Crystal & Space group & Case & Method & Largest persistent d-electron local moment in the paramagnet [μ_B] & Largest unscreened (instantaneous) d-shell local moment [μ_B] \\
\hline
CuF$_{3}$ & No. 12 & - & PBEsol+DMFT & 1.797 & 1.844 \\
Rb$_{2}$NiCl$_{5}$ & No. 107 & (100) facet, t$_{film}$ = 14.1 Å & PBEsol+DMFT & 1.039 & 1.389 \\